DFT results

| crystal | system | functional | remark | result |
|---|---|---|---|---|
| Al(N(CH3)2)Cp adsorbed on Al-terminated NiAl(100) | - | rev-vdW-DF2 | an adsorbate's ring lies on the surface, and has nearly left its metal | shortest aluminum-aluminum bond from adsorbate to surface 2.55 Å; shortest N–Al bond length between adsorbate and surface 2.01 Å; shortest C–Al bond length between adsorbate and surface 2.02 Å; intra-adsorbate Al–N bond length 1.97 Å; intra-adsorbate C–N bond length 1.48 Å; r<sub>max</sub>(C–C), adsorbate-internal bonds 1.57 Å |
| AlH(CH<sub>3</sub>)_ad on the RhAl(110) facet terminated by both Al and Rh in the presence of 15.8 preadsorbed aluminum atoms per nm² | in-plane cell area 1.01 nm² | rev-vdW-DF2 | the surface itself rearranges; an adsorbed state may be short-lived | shortest aluminum-aluminum bond from adsorbate to surface 2.66 Å; shortest H–Al bond length between adsorbate and surface 1.73 Å; intra-adsorbate Al–C bond length 1.97 Å; intra-adsorbate C–H bond length 1.10 Å; intra-adsorbate Al–H bond length 1.84 Å |
| Al(C2H5)3 adsorbed on Al-terminated θ-CuAl2(001) precovered with 1.1 hfac per nm² | 1.83 nm² cell, hfac: hexafluoroacetylacetonate | rev-vdW-DF2 | the surface itself rearranges | shortest aluminum-aluminum bond from adsorbate to surface 2.72 Å; shortest C–Al bond length between adsorbate and surface 2.23 Å; r<sub>max</sub>(Al–C), adsorbate-internal bonds 2.17 Å; r<sub>max</sub>(C–C), adsorbate-internal bonds 1.54 Å |
| Al(C2H5)3 adsorbed on Al-terminated γ-TiAl(110) precovered with 2.9 CH3CH(CH3)O per nm² | in-plane cell area 1.37 nm² | rev-vdW-DF2 | it may split as it lands | shortest aluminum-aluminum bond from adsorbate to surface 3.06 Å; r<sub>max</sub>(Al–C), adsorbate-internal bonds 2.05 Å; C-C bond length of the adsorbed species 1.54 Å |